Within PBEsol, TiVC$_2$ (space group R-3m) is found to have a volumetric mass density of 5.499 g/cm3, a mean nearest-neighbor separation of 2.088 Å, a lattice parameter along the a axis of 2.968 Å, a c-axis lattice parameter of 14.59 Å and an average distance from the V site to its 6 nearest neighbors of 2.075 Å.
Within r2SCAN, Ru$_2$Ni (space group P4/nmm) (+2% (100) biaxial strain) is found to have a density of electronic states g(E) within roughly 0.2 eV on either side of the Fermi level of 1.285 states/eV per atom, a strain energy per atom of 16.86 meV/atom and a ⟨σ$_∥$⟩ (tension positive) of 10.51 GPa.
Within PBEsol, ScTaO4 (space group I-4m2) is found to have an electron effective mass of 0.47 m_e.
TaRuCoAl (space group P4mm) was studied in PBE (remark: doubtful: it includes the strain energy of another functional's geometry), where its formation enthalpy equals -0.47 eV atom⁻¹.
ordered Ga$_{0.5}$Al$_{0.5}$As (space group Cm) was studied in PBE0@PBE, where its calculated energy band gap equals 2.23 eV.
Within MACE-MPA-0 (machine-learned potential), NaCuNb$_2$O$_6$ (space group R3) is found to have a lowest q = 0 optical phonon frequency ν$_{opt}$ (minus sign if imaginary) of 72.45 cm⁻¹.
CoNiAl$_2$ (space group P4mm) was studied in MACE-MPA-0 (machine-learned potential), where its single-crystal elastic constant C11 equals 137.9 GPa, its single-crystal elastic constant C12 equals 158.5 GPa, its single-crystal elastic constant C13 equals 108.0 GPa, its single-crystal elastic constant C33 equals 260.7 GPa and its single-crystal elastic constant C44 equals 104.3 GPa.
Hg₄SSeTe₂ (space group P-42m) was studied in r2SCAN, where its cell volume per atom equals 31.6 Å3/atom.